First-principles data

Crystal, Case, Method, Remark, Result
Si at the Σ9 (221)[1-10] symmetric tilt grain boundary in fcc Ir, "substituting for Ir 0.6 Å from the boundary plane, one solute atom per 0.89 nm²", r²SCAN, this method missed its lab check, segregation energy relative to a substitutional site in bulk Ir (negative = favorable segregation) -0.44 eV
oxygen at the coincidence-lattice interface of iridium (111) with the nitrogen-terminated (111) face of TiN, "one impurity atom per 1.02 nm², near-coincidence match of 16:13 surface cells, in-plane rotation 13.9°, misfit accommodated by straining TiN 0.8% and 0.8%", r²SCAN, "not checked against measurements; an idealized interface, with no sites tried inside the TiN", "lowest segregation energy, referenced to a substitutional site in bulk Ir (negative values favour segregation) -2.24 eV"